LiPt7 (#225) / GGA-PBEsol / B_0 254 GPa
Zn16TaSi15O48 (#1) / r²SCAN / mean atomic volume 11.2 A^3/atom
PbSn7 (#215), (331) surface / r²SCAN / surface energy σ 0.65 J m⁻²
SrPd3Cu2 (#191) / r²SCAN / mean atomic volume 17.4 A^3/atom